Calculated properties

Task: estimate the DFT-PBEsol result for Mn4FeGe in Cmmm (remark: doubtful).
Answer: enthalpy of formation -0.09 eV per atom

Task: estimate the r²SCAN+rVV10 result for KLiCdS2 in C2/m.
Answer: enthalpy of formation -1.25 eV per atom

Q: What does DFT (LDA) give for Ti3MoAl2 in P-3m1 (remark: doubtful: it includes the strain energy of another functional's geometry)?
A: The enthalpy of formation is -0.37 eV per atom.

Task: estimate the SCAN result for Rh3Tl4 in R-3m (remark: doubtful: it includes the strain energy of another functional's geometry).
Answer: enthalpy of formation 0.08 eV per atom

Task: estimate the DFT-HSE06 result for Na2Ta2Se3S in P3m1.
Answer: enthalpy of formation -1.14 eV per atom

Task: estimate the DFT-HSE06 result for SrCdH4F8 in F222.
Answer: enthalpy of formation -2.35 eV per atom

Q: What does DFT-HSE06 give for BaCdSeTe in R3m?
A: The enthalpy of formation is -1.26 eV per atom.

Q: What does OFR2 give for VPd2Ge in I4/mmm (remark: not the ground state; doubtful: it includes the strain energy of another functional's geometry)?
A: The enthalpy of formation is -0.30 eV per atom.

Q: What does PET-MAD-S 1.6 (machine-learned potential) give for Pb2ZnSn3S6 in C2/m?
A: The enthalpy of formation is -0.56 eV per atom.

Q: What does LAK give for Hg2Ga3AlIn2 in Immm (remark: doubtful: it includes the strain energy of another functional's geometry)?
A: The enthalpy of formation is 0.23 eV per atom.

In the lab, InSb (cubic, F-43m) shows a formation enthalpy of -30.5 kJ/mol (298 K).
Task: estimate the DFT-PBEsol result for wurtzite indium antimonide.
Answer: enthalpy of formation -0.07 eV per atom

Task: estimate the HSE06+D3(BJ) result for SnMo2S3Se3 in P3m1 (remark: doubtful: it includes the strain energy of another functional's geometry).
Answer: enthalpy of formation -0.54 eV per atom